First-principles data

[r²SCAN] MnHgSe2 in R-3m, (11-20) surface, 8.4 Å film: nearest-neighbor distance averaged over all atoms = 2.625 Å, film thickness (nucleus to nucleus) = 7.414 Å, shortest interatomic contact = 2.358 Å